Simulation summary

Calculations on AlB2-type VB2 [P6/mmm] (-1.6% uniaxial strain along [1-100]) with PET-OMat-S (machine-learned potential) yield a lowest zone-centre optic mode frequency (negative when imaginary) of 451.1 1/cm.

Calculations on ordered W<sub>0.5</sub>Mo<sub>0.5</sub>Se<sub>2</sub> [Pmmn] ([001] axis strained uniaxially by -3%) with GFN1-xTB (tight binding) yield a lowest zone-centre optic mode frequency (negative when imaginary) of 21.44 1/cm.

With MACE-MPA-0 (machine-learned potential), we obtain for Sr2BiNbO6 [P4/mmm] a lowest zone-centre optic mode frequency (negative when imaginary) of -245.3 1/cm.

With PBEsol, we obtain for NiSi (nickel monosilicide) [Pmmn] ((100) plane strained biaxially by -2.4%) a lowest zone-centre optic mode frequency (negative when imaginary) of 191.3 1/cm.

Calculations on hexagonal close-packed ruthenium (biaxially strained by -2.4% in the (10-10) plane, cell otherwise fixed) with PW91 yield a lowest zone-centre optic mode frequency (negative when imaginary) of 205.3 1/cm.

With PBE, we obtain for Al<sub>2</sub>NP [P3m1] (pressure: 5 GPa) a lowest zone-centre optic mode frequency (negative when imaginary) of 72.99 1/cm.

Calculations on cubic lanthanum aluminate with PBEsol yield a lowest zone-centre optic mode frequency (negative when imaginary) of 150.9 1/cm.

With Stillinger-Weber (force field), we obtain for Cd2Zn2S3Se [P3m1] (+3% biaxial strain in the (0001) plane) a lowest zone-centre optic mode frequency (negative when imaginary) of 62.38 1/cm.

Calculations on KLaTi<sub>2</sub>O<sub>6</sub> [P4/mmm] with PBEsol+U yield a lowest zone-centre optic mode frequency (negative when imaginary) of 81.61 1/cm.

With optB88-vdW, we obtain for AlB2-type HfB2 [P6/mmm] (-1.6% uniaxial strain along [0001]) a lowest zone-centre optic mode frequency (negative when imaginary) of 443.1 1/cm.

With LDA, we obtain for ordered MoSe<sub>1.5</sub>Te<sub>0.5</sub> [P3m1] ((0001) plane strained biaxially by -3%) a lowest zone-centre optic mode frequency (negative when imaginary) of 27.72 1/cm.

Calculations on LaOs<sub>3</sub>Pb<sub>2</sub> [P6/mmm] with PET-OMat-S (machine-learned potential) yield a lowest zone-centre optic mode frequency (negative when imaginary) of -89.88 1/cm.

Calculations on fluorite-type Al2Cu [Fm-3m] (-2% biaxial strain in the (001) plane) with LDA yield a lowest zone-centre optic mode frequency (negative when imaginary) of 276.8 1/cm.

Calculations on ordered Hf<sub>1.5</sub>Zr<sub>1.5</sub>O [C2] with SevenNet-l3i5 (machine-learned potential) yield a lowest zone-centre optic mode frequency (negative when imaginary) of 64.23 1/cm.

With PET-OMat-S (machine-learned potential), we obtain for Fe<sub>5</sub>SnN<sub>6</sub> [C2/m] a lowest zone-centre optic mode frequency (negative when imaginary) of 88.21 1/cm.

With PBEsol, we obtain for Li<sub>3</sub>Pb [Fm-3m] (using the Li<sub>3</sub>Ge cell parameters) a lowest zone-centre optic mode frequency (negative when imaginary) of 271.3 1/cm.

Calculations on ordered HgS<sub>0.25</sub>Te<sub>0.75</sub> [P-4m2] with PBE yield a lowest zone-centre optic mode frequency (negative when imaginary) of 11.52 1/cm.

Calculations on NbVW<sub>2</sub> [P2/m] with PBE yield a lowest zone-centre optic mode frequency (negative when imaginary) of 138.6 1/cm.

Calculations on NiHg<sub>4</sub> [Im-3m] with PBEsol yield a lowest zone-centre optic mode frequency (negative when imaginary) of 35.89 1/cm.

Calculations on PtInAl [F-43m] with PBEsol yield a lowest zone-centre optic mode frequency (negative when imaginary) of 163.9 1/cm.

With r2SCAN, we obtain for ordered ZnHf<sub>0.5</sub>Zr<sub>0.5</sub>O<sub>3</sub> [Fm-3m] a lowest zone-centre optic mode frequency (negative when imaginary) of -356.3 1/cm.

Calculations on NaCl-type hafnium carbide ((001) plane strained biaxially by +1%) with SevenNet-0 (machine-learned potential) yield a lowest zone-centre optic mode frequency (negative when imaginary) of 316.7 1/cm.

Calculations on Hf<sub>2</sub>TiWSi<sub>8</sub> [C222] with PET-OMAD-S (machine-learned potential) yield a lowest zone-centre optic mode frequency (negative when imaginary) of 125.1 1/cm.

Calculations on Sc<sub>2</sub>MnSiN<sub>4</sub> [P-6m2] with PET-OMat-S (machine-learned potential) yield a lowest zone-centre optic mode frequency (negative when imaginary) of 79.98 1/cm.

Calculations on Y<sub>2</sub>O<sub>3</sub> (yttrium oxide) [P-3m1] (using the La<sub>2</sub>O<sub>3</sub> cell parameters) with CHGNet 0.3.0 (machine-learned potential) yield a lowest zone-centre optic mode frequency (negative when imaginary) of -138.8 1/cm.

Calculations on β-indium monoselenide [P6<sub>3</sub>/mmc] ((0001) plane strained biaxially by -3%) with r²SCAN+D3(BJ)-ATM yield a lowest zone-centre optic mode frequency (negative when imaginary) of 15.36 1/cm.

Calculations on Mg<sub>5</sub>Sn<sub>2</sub>O<sub>7</sub> [C2/m] with SevenNet-0 (machine-learned potential) yield a lowest zone-centre optic mode frequency (negative when imaginary) of -72.92 1/cm.

With MACE-MPA-0+D3(BJ) (machine-learned potential), we obtain for InGaO<sub>3</sub> [Cm] a lowest zone-centre optic mode frequency (negative when imaginary) of 30.84 1/cm.

Calculations on ordered Hg<sub>0.25</sub>Zn<sub>0.75</sub>S<sub>0.5</sub>Te<sub>0.5</sub> [P3m1] with PET-OMAD-S (machine-learned potential) yield a lowest zone-centre optic mode frequency (negative when imaginary) of 19.68 1/cm.

With Tersoff (force field), we obtain for ordered Si<sub>0.5</sub>Ge<sub>0.5</sub> [Pmma] (+3.6% strain along [001], no Poisson relaxation) a lowest zone-centre optic mode frequency (negative when imaginary) of 182.2 1/cm.

Calculations on 1T-nickel ditelluride (biaxially strained by +1.5% in the (10-10) plane, cell otherwise fixed) with LDA yield a lowest zone-centre optic mode frequency (negative when imaginary) of 83.23 1/cm.

Calculations on orthorhombic BaI2 [Pnma] (+0.75% uniaxial strain along [100]) with PBE yield a lowest zone-centre optic mode frequency (negative when imaginary) of 16.51 1/cm and a one-third of the trace of the high-frequency dielectric tensor of 4.208.